Computed values

compound; system; functional; remark; initial-state Zn 1s binding-energy shift (relative to its element's mean in the defect-free film) [eV]; initial-state Zn 1s binding-energy shift (relative to the same atom without the defect) [eV]
a-In–Ga–Zn–O with cation ratio In:Ga:Zn = 5:1:3; "Zn atom (bonded to 4 O and 1 H; to 4 O without the defect; 1.87 Å from the defect) at interstitial H (charge -1; as H on metal; nearest metals In at 1.8 Å, Zn at 1.9 Å, In at 2.3 Å, Ga at 2.5 Å and Zn at 3.4 Å)"; DFT-r2SCAN; "not checked against measurements; a learned potential made the glass; usually not the lowest form at this charge; without the cell's charged background, about 0.2 eV higher per unit of positive charge; with the core hole its sign may differ"; -0.08; 0.00